Computed values

[r²SCAN+rVV10] SrCa2Sb2 (P-3m1): formation energy = -1.24 eV per atom
[r²SCAN+U] CuZnW2O8 (P1): formation energy = -1.91 eV per atom
[DFT-r2SCAN] AlSiP3 (Pnma): formation energy = -0.38 eV per atom
[r²SCAN+rVV10] CoPtO2 (R-3m): formation energy = -1.12 eV per atom